Within r²SCAN+rVV10//rev-vdW-DF2, AlHF2(ads) → AlF2(ads) + H(ads) on IrAl(110) with mixed Al/Ir termination (remark: this method puts whole depositions too far uphill; a bond is so stretched that an adsorbate may be little more than its pieces) is found to have a reaction energy (each species adsorbed separately) of 0.09 eV.

The reaction [C6H6N]* + Ru(tmm)(CO)3 → [C6H6N]Ru(tmm)(CO)2* + CO (Ru(tmm)(CO)3 = tricarbonyl(trimethylenemethane)ruthenium) at a full inhibitor layer of aniline (bound by aniline → C6H6N* + H*; 1.4 per nm²), less one molecule per cell, on dried amorphous SiO2 surface exposing strained Si sites (free OH density 1.4 nm⁻²) (10 Pa gas pressure, 1.45 nm² cell) was studied in transition-state theory on r²SCAN+rVV10 (remark: not checked against measurements; an unconfirmed saddle; one patch of a glass that a learned potential made; the slab has a lower form; with estimated vibrations), where its log10 of the prefactor of the reaction from the adsorbed state in s⁻¹ (250 °C) equals 12.5 and its log10 of the rate constant of the reaction from the adsorbed state in s⁻¹ (250 °C) equals -7.1.

Within transition-state theory on optB88-vdW//r²SCAN+rVV10, TiCl4 adsorbed on a full inhibitor layer of bis(dimethylamino)dimethylsilane (bound by SiMe2(NMe2)2 → SiC4H12N* + C2H6N*; 1.1 per nm²) on clean TiN(100) (1.78 nm² supercell) (remark: not checked against measurements; with estimated vibrations) is found to have a Arrhenius activation energy of molecular desorption (250 °C) of 2.63 eV, a log10 of the rate constant of molecular desorption in s⁻¹ (150 °C) of -13.2, a log10 of the rate constant of molecular desorption in s⁻¹ (250 °C) of -7.2 and a log10 of the rate constant of molecular desorption in s⁻¹ (350 °C) of -3.1.

Within PBEsol on r²SCAN+rVV10 geometries, Sr3Ti2O7 in the Ruddlesden-Popper structure with 1 substitutional Hf on the Ti sublattice per 2-formula-unit cell (stress-free, space group C2, the ideal Ruddlesden-Popper cell's axes a ≤ b) (remark: not checked against measurements) is found to have a mean Born effective charge of Ti along a of 6.78 e, a mean Born effective charge of Ti along b of 6.78 e, a mean Born effective charge of Ti along c of 5.71 e, a mean Born effective charge of O along a of -2.94 e, a mean Born effective charge of O along b of -2.94 e and a mean Born effective charge of O along c of -2.77 e.

Within ωB97M-V/SMD//B3LYP-D4, the third TS of the aqueous Si(OSiH3)F2-OSiH3 + NH3 reaction (Si-O bond-breaking pathway, cluster model of SiO2) (3 further explicit waters, etchant at 1 mol/L, associative path; at this point: 3 H transfers) is found to have a Si-O Wiberg bond order (bond to the leaving group) of 0.50, an intrinsic atomic orbital charge on the central Si of 1.88 e and an intrinsic atomic orbital charge on the leaving O of -0.99 e.

Within HISS, a Be_Ga center in gallium(III) nitride (GaN) (M_tot = 1 μ_B at q = 0, M_tot = 0 μ_B at q = -1) (remark: this level is far from its measurements; such values missed their lab check) is found to have an effective phonon energy (charge 0, along the 0/-1 configuration coordinate) of 37 meV, a relaxation energy (charge -1, from the geometry of charge 0) of 1.29 eV, a Huang Rhys factor (charge -1, from the geometry of charge 0) of 25, an effective phonon energy (charge -1, along the 0/-1 configuration coordinate) of 48 meV and an emission width at 0 K (electron capture at charge 0) of 0.45 eV.

A Ga_Zr center in monoclinic zirconium oxide (P2_1/c, no. 14) (charge state -1) was studied in hybrid DFT (HSE06), where its distance from Ga to O (the nearest O) equals 1.92 Å, its stretching force constant between Ga and O (the nearest O) equals 5.5 eV/Å², its distance from Ga to O (the 2nd nearest O) equals 1.99 Å, its stretching force constant between Ga and O (the 2nd nearest O) equals 2.4 eV/Å², its distance from Ga to O (the 3rd nearest O) equals 2.05 Å and its stretching force constant between Ga and O (the 3rd nearest O) equals 1.6 eV/Å².

Within DFT-PBEsol, Sb replacing Si at the (131) twin boundary in C54-phase TiSi2 (solute coverage of one atom per 0.73 nm², a < b < c setting) (remark: not checked against measurements) is found to have a Rice-Wang change in the work of separation per solute atom (negative if embrittling) (solute at its most stable site on either fracture surface) of -1.55 eV.

Within DFT (r2SCAN), Be substituting for Hf at the I2 intrinsic stacking fault on (0001) in hafnium metal (Hf) (P6_3/mmc, no. 194) (remark: not checked against measurements) is found to have a segregation energy (on the site nearest the fault plane, negative if bound) of -0.105 eV and a segregation energy (on the lowest site near the fault, negative if bound) of -0.147 eV.

Within r²SCAN with half a core hole, an O atom (neighbours In at 2.07 Å (which has 5 O), In at 2.12 Å (6 O), In at 2.14 Å (6 O)) in non-crystalline In–Ga–Zn oxide with [In]:[Ga]:[Zn] = 4:2:3 (undefected host, quenched structure no. 3, broadening width 1 eV, energies corrected to reproduce the experimental peak in ZnO) (remark: such values missed their lab check; a learned potential made the glass) is found to have an onset of the O K-edge absorption (where the cross-section reaches 0.25 Mb) of 531.05 eV, a centroid of the O K-edge absorption (over 528 to 548 eV) of 538.33 eV, a peak energy of the O K-edge absorption (1st of 3 peaks) of 532.9 eV, a peak energy of the O K-edge absorption (2nd of 3 peaks) of 538.4 eV and a peak energy of the O K-edge absorption (3rd of 3 peaks) of 540.8 eV.

Within PBEsol on rescaled r²SCAN geometries, a C_i center in dititanium nitride (Ti2N) (P4_2/mnm, no. 136) (host N forced off its site and replaced there by C, exposed to 1 bar CH4 + 1 bar H2, compound formation suppressed) (remark: not checked against measurements; the lowest interstitial has a host atom off its site, which may take a high barrier to reach; in the undisturbed crystal it would dissolve less, bind to vacancies much more strongly and perhaps move faster; beyond the dilute limit, so only a formal value) is found to have a log10 of the solubility in C atoms per host atom (100 °C) of -0.9, a log10 of the solubility in C atoms per host atom (400 °C) of 2.1 and a log10 of the solubility in C atoms per host atom (800 °C) of 3.7.

An In atom (bonded to 4 O; 2.91 Å from the defect) at interstitial H (charge +1; as a hydroxyl; nearest metals Zn at 2.3 Å, In at 2.6 Å, In at 2.6 Å, Zn at 2.6 Å and In at 2.9 Å) in amorphous In-Zn-O with In:Zn = 2:1 was studied in DFT (r2SCAN) (remark: not checked against measurements; a learned potential made the glass; without the cell's charged background, about 0.2 eV higher per unit of positive charge; with the core hole its sign may differ), where its initial-state In 1s binding-energy shift (relative to its element's mean in the defect-free film) equals 0.44 eV and its initial-state In 1s binding-energy shift (relative to the same atom without the defect) equals 0.06 eV.

Within r²SCAN+rVV10, perovskite-phase CaHfO3 ((111) epilayer with 0% biaxial strain, sp. gr. P21/c) (remark: not checked against measurements) is found to have a mean bond length of Ca of 2.453 Å, a shortest bond of Ca of 2.335 Å, an effective coordination number of Ca of 6.4, a largest displacement of Ca from its ideal site of 0.28 Å, a mean bond length of Hf of 2.081 Å and a shortest bond of Hf of 2.076 Å.

Within LC-ωPBE-D3(BJ)/SMD//B3LYP-D4 with no outer waters, the displacement of H2O from [Fe(H2O)6]³⁺ by C3H4N2 to form [Fe(C3H4N2)(H2O)5]³⁺ in aqueous solution (ligand, in any protonation state: pyrazole) (remark: the same calculation in ωB97M-V/SMD missed its lab check; the method's mean absolute error on like measurements is 8.8 log units) is found to have a log10 of the binding constant at 25 °C of 4.4.

A Li_W center in tungsten silicide (WSi2) (I4/mmm, no. 139) was studied in RPBE on r²SCAN geometries (remark: not checked against measurements; may not be converged with the cell's size), where its solution energy (against bulk Li and bulk W) equals 2.00 eV.

Within r²SCAN+rVV10, the etch step (*N)2(*NH)Si(OH) + HF(g) + H2O(g) → (*N)2SiF(OH)···*NH2 + H2O(g) (HF adding across the Si-N back bond (to *NH), with H2O as the proton's relay) on (0001) face of beta-Si3N4 carrying 6.0 NH2 and 6.0 NH groups per square nanometer (1.50 nm² surface cell) is found to have a highest occupied level of the slab (before the step, relative to vacuum) of -4.49 eV, a lowest unoccupied level of the slab (before the step, relative to vacuum) of -0.58 eV, a highest occupied level of the slab (after the step, with any gaseous product gone, relative to vacuum) of -4.63 eV and a lowest unoccupied level of the slab (after the step, with any gaseous product gone, relative to vacuum) of -0.76 eV.

wurtzite-structure GaN containing 16.7 at.% magnesium and 8.33 at.% niobium relative to total cations (stress-free, Ga36Mg8Nb4N48 SQS supercell, one configuration) was studied in hybrid DFT (HSE06) (remark: not checked against measurements), where its static permittivity perpendicular to c (at fixed strain) equals 10.18 and its static permittivity along c (at fixed strain) equals 11.56.

Ir_6 cluster adsorbed on a freestanding MoS2 monolayer with a top-side S vacancy concentration of 1/16 (lowest-energy non-flat-lying structure) was studied in r²SCAN+rVV10, where its shortest Ir-Ir distance within the cluster equals 2.42 Å, its shortest distance to a surface S atom equals 2.25 Å, its net Bader charge on the cluster equals 0.16 e, its net Hirshfeld spin moment on the cluster equals 1.7 μB and its adhesion energy against the free cluster frozen in this shape (positive if bound) equals 10.66 eV.

The reaction OH* + HCOOH → O2CH* + H2O on amorphous HfO2 surface bearing 6.7 OH groups per nm² (10 Pa gas pressure, 1.19 nm² cell) was studied in transition-state theory on HSE06-D3(BJ)//r²SCAN+rVV10 (remark: r2SCAN+rVV10 missed its lab check on sticking probabilities; an upper limit; no saddle was found; one patch of a glass that a learned potential made), where its log10 of the net rate per site in s⁻¹, ignoring competing reactions (150 °C) equals 4.6, its log10 of the net rate per site in s⁻¹, ignoring competing reactions (250 °C) equals 4.5, its log10 of the net rate per site in s⁻¹, ignoring competing reactions (350 °C) equals 4.5 and its log10 of the net rate per site in s⁻¹, ignoring competing reactions (450 °C) equals 4.5.

Within CCSD(T)//ωB97X-D3(BJ), gaseous PbCl2 (name: lead dichloride) (remark: not checked against measurements) is found to have a vertical ionization energy of 10.46 eV, an adiabatic ionization energy of 10.04 eV, a vertical electron affinity of 1.52 eV, an adiabatic electron affinity of 1.76 eV and an anion vertical detachment energy of 1.93 eV.

CH3CHCH2 adsorbed on Ir(111) was studied in rev-vdW-DF2 (remark: this method missed its lab check), where its adsorption energy (negative if bound) equals -1.36 eV and its formation energy (against CH4(g) and H2(g)) equals 1.47 eV.

Within ωB97X-D3(BJ), gaseous HfF4(AsH3) (name: (arsine)tetrafluorohafnium) is found to have a shortest Hf-F distance (center to ligand) of 1.912 Å, a longest Hf-F distance (center to ligand) of 1.922 Å, a Hf-As distance of 2.939 Å, a smallest As-Hf-F angle of 78 degrees, a largest As-Hf-F angle of 180 degrees and a smallest F-Hf-F angle of 101 degrees.

Within transition-state theory on RPBE//r²SCAN+rVV10, the reaction Me* → CH2* + H* (ligand's decomposition on a metal; following CH4 → Me* + H) on bare Ru(0001) (1.01 nm² cell) is found to have a log10 of the rate constant of crossing the barrier in s⁻¹ (100 °C) of 7.9, a log10 of the rate constant of crossing the barrier in s⁻¹ (200 °C) of 8.9, a log10 of the rate constant of crossing the barrier in s⁻¹ (300 °C) of 9.6 and a log10 of the rate constant of crossing the barrier in s⁻¹ (400 °C) of 10.1.

Within ωB97M-V//ωB97X-D3(BJ), gaseous InMe(NMe2)2 (name: bis(dimethylamido)(methyl)indium) is found to have a N 2p share of the orbital emptied by vertical ionization of 76 %, a H 1s share of the orbital emptied by vertical ionization of 18 % and a root-mean-square radius of the orbital emptied by vertical ionization of 2.1 Å.